{"formula": "amorphous 1:3:6 indium-gallium-zinc oxide", "case": "Zn atom (bonded to 4 O; to 5 O without the defect; 3.75 Å from the defect) at interstitial H (charge -1; as a hydroxyl; nearest metals Zn at 2.6 Å, Zn at 2.7 Å, Zn at 2.9 Å, Ga at 3.0 Å and In at 3.2 Å)", "xc": "DFT (r2SCAN)", "remark": "such values missed their lab check; a learned potential made the glass; it may ionize in a larger cell; metals trap two of the electrons, and in HSE06 such forms are almost never as stable as charge +1", "quadrupole coupling C_Q of ⁶⁷Zn [MHz]": 16.1, "field-gradient asymmetry η": 0.58}